Calculated properties

Formula; Space group; Case; Functional; Remark; Result
PtSbAs; P2₁/c; (001)-oriented surface, slab thickness = 9.4 Å; LDA; -; WF 4.96 eV
Fr2PtH4; I4/mmm; neutral H vacancy, 28-atom cell, from the pure elements; r2SCAN+rVV10; -; E_form 1.46 eV
FePt₂Ga; I4/mmm; (100)-oriented surface, slab thickness = 5.8 Å; HSE06; -; computed E_gap 0.00 eV
PbSnSe₂; P2/m; -; HSE06; -; computed ε(lowest unoccupied) − ε(highest occupied) 0.045 eV
Ti₃Co₂Cu; P4/mmm; (110)-oriented surface, slab thickness = 4.2 Å; r²SCAN; doubtful; WF 4.00 eV
V₂Te₃; R3̄c; -; PBEsol+DMFT; -; "highest long-lived on-site d-electron moment in the paramagnetic (PM) phase 2.159 μB; maximum short-time (τ = 0) d-shell moment 2.663 μB"
Li₃NdBi₂; P3̄m1; (101̄0)-oriented surface, slab thickness = 4.0 Å; rMS-RPBEl; doubtful: it includes the strain energy of another functional's geometry; surface energy γ 0.76 J m⁻²
PdCuZnAl; P4mm; (110) surface, 12.9 Å film; r2SCAN+D3(BJ); doubtful; mean density of states in a window of roughly ±0.2 eV centred on EF 0.294 states/eV per atom
TiV₅Sn₂; P4̄m2; neutral tin monovacancy (v_Sn), vs. pure elements, 32 atoms/cell; OFR2; doubtful: it includes the strain energy of another functional's geometry; E_form 3.53 eV
HNiOCl; R3m; (010) surface, 8.1 Å film; SevenNet-l3i5 (machine-learned potential); -; surface energy γ 0.45 J m⁻²
W₂TiVO₈; Imm2; neutral oxygen interstitial (Oᵢ), vs. pure elements, 36 atoms/cell; PBEsol; doubtful: the cell isn't fully relaxed; E_form 0.10 eV
titanium ditelluride; P6₃mc; atomically thin sheet, 4-layer slab; vdW-DF3-opt1; -; mean density of states in a window of roughly ±0.2 eV centred on EF 0.493 states/eV per atom
HgZn₅S₃Se₃; Pm; chlorine at the sulfur position (Cl_S) (next to 2 Hg and 2 Zn), on 1 of 6 sublattice sites; r2SCAN+SOC; doubtful: it includes the strain energy of another functional's geometry; substitution energy 0.88 eV
BeMg2TeSeS; Cm; -; AM05; doubtful; direction-averaged hole mass mh (harmonic mean) 0.545 m_e
Cu2Al2SSe3; C2; Sb substituting for Se (site 2 of 2), 1 in 18; r²SCAN; -; "total magnetization of the cell 1 μB; highest spin magnetic moment among all atomic sites 0.176 μB"
CuIn4; P4/nbm; (001) surface, 5.8 Å film; PBEsol; -; WF 4.10 eV
ordered Cd₀.₅Zn₀.₅Te; Pmc2₁; (110)-oriented surface, slab thickness = 11.5 Å; HSE06; -; surface energy γ 0.21 J m⁻²
chalcopyrite CuBSe₂; -; -; HISS; -; computed direct band gap 2.771 eV
Co2Pt2NiAl; C2/m; (010) surface, 5.5 Å film; PBEsol+DMFT; -; "highest long-lived on-site d-electron moment in the paramagnetic (PM) phase 1.717 μB; maximum short-time (τ = 0) d-shell moment 1.917 μB; mass enhancement factor 4.087"
Ca₃Au₉Sn₂; C2/m; -; r²SCAN; -; "lattice constant a 14.11 Å; cell length b 10.57 Å; unit-cell edge length c 4.288 Å"
Ir2ZnAl; Fm-3m; (110) surface, 6.3 Å film; optB88-vdW; -; WF 4.95 eV
Mg₄SnGeO₈; Cm; -; PBEsol; doubtful; direction-averaged hole mass mh (harmonic mean) 2.008 m_e
Ti₂V₂C₃N; R3̄m; (112̄0)-oriented surface, slab thickness = 7.4 Å; PBEsol; -; mean density of states in a window of roughly ±0.2 eV centred on EF 0.482 states/eV per atom
Lu2Sc4Al2N; I4/mmm; -; r²SCAN; -; "mass per unit volume 5.436 g/cm3; avg. NN distance rNN 2.421 Å; lattice constant a 6.329 Å; unit-cell edge length c 9.115 Å; average distance from Sc to the nearest atom 2.179 Å; average distance from Lu to the nearest atom 2.283 Å"